Computed values

- tetragonal Bi4Ge3O12 in #139, +4.5% uniaxial strain parallel to [110]: HSE06+D3(BJ) calculated Eg^dir 2.987 eV, median of the optical transition energies 7.838 eV [lab value: unstrained Bi4Ge3O12 (eulytite, I-43d): band gap 4.1 eV (298 K, approximate value)]
- trigonal Al2TiLa3O9 in #164: MACE-MPA-0 (machine-learned potential) compression modulus 196 GPa
- rhombohedral Pb7STe6 in #166, under 8 GPa pressure: DFT (PBEsol) calculated band-gap energy 0.2 eV
- rhombohedral SbInPAs in #160, under 2 GPa pressure: r²SCAN+rVV10 ΔV/V -6.070 %